According to PBEsol, ordered In0.5Ga0.5N in No. 160 (uniaxial strain ∥ [0001]: -0.5%) has an energy relative to the unstrained structure of 0.312 meV per atom and a uniaxial stress (tension positive) of -1.391 GPa.